{"compound": "Ge2TeS2Se", "space_group": "Cm", "method": "r2SCAN+D3(BJ)", "enthalpy of formation [eV/atom]": -0.26}